{"formula": "monoclinic Ba2 Nb6 O21 Te2", "sg": "C2/m", "case": "(111) surface plane, terminated by O over O, Te, O, Ba and O, from the bulk band edges", "xc": "DFT-r2SCAN", "electron affinity χ [eV]": 4.56}
{"formula": "hexagonal Ca1 In2 P2", "sg": "P63/mmc", "case": "(10-11) surface plane, terminated by half a layer of CaIn2 over In, from the bulk band edges", "xc": "DFT-r2SCAN", "electron affinity χ [eV]": 2.11}
{"formula": "RbTmS2", "sg": "R-3m", "case": "(0001) surface, ending in half a plane of Rb over S, from the bulk band edges", "xc": "r²SCAN+rVV10", "remark": "The ionisation energy lies outside the usual range, so it may be wrong; 4f levels left out", "electron affinity χ [eV]": -0.96}
{"formula": "monoclinic Bi1 O9 Ta3", "sg": "P21/m", "case": "(10-2) surface plane, terminated by 2 O over 2 O and O, from the bulk band edges", "xc": "DFT-r2SCAN", "electron affinity χ [eV]": 4.47}
{"formula": "triclinic Ba1 P8", "sg": "P-1", "case": "(100) surface plane, terminated by P over P, from the bulk band edges", "xc": "DFT-HSE06", "electron affinity χ [eV]": 3.45}
{"formula": "orthorhombic Ca3 Sr1 Te4", "sg": "Cmmm", "case": "(221) surface plane, terminated by SrCaTe2 over Ca2Te2, from the bulk band edges", "xc": "DFT-HSE06", "electron affinity χ [eV]": 2.51}
{"formula": "orthorhombic cuprous sulfate", "sg": "Fddd", "case": "(001) surface plane, terminated by CuO2 over S, from the bulk band edges", "xc": "DFT-HSE06", "electron affinity χ [eV]": 2.99}
{"formula": "rhombohedral barium orthoarsenate", "sg": "R-3m", "case": "(01-12) surface plane, terminated by O over Ba, from the bulk band edges", "xc": "DFT-HSE06", "electron affinity χ [eV]": 0.68}
{"formula": "monoclinic O3 Rh1 Sc1", "sg": "P21/c", "case": "(010) surface plane, terminated by half a layer of O over O and 2 Rh, from the bulk band edges", "xc": "DFT-HSE06", "electron affinity χ [eV]": 3.27}
{"formula": "monoclinic magnesium tetraphosphide", "sg": "P21/c", "case": "(010) surface plane, terminated by P over P, from the bulk band edges", "xc": "DFT-r2SCAN", "electron affinity χ [eV]": 4.42}
{"formula": "21R-silicon carbide", "case": "(10-11) surface plane, terminated by C over Si, C, Si and C, from the bulk band edges", "xc": "DFT-HSE06", "electron affinity χ [eV]": 3.48, "measured": "SiC (phase not stated): electron affinity = 4 eV"}
{"formula": "monoclinic Cu1 Ga1 Se1 Te1", "sg": "Cc", "case": "(110) surface plane, terminated by Se over Ga, Se and Ga, from the bulk band edges", "xc": "DFT-HSE06", "electron affinity χ [eV]": 4.19}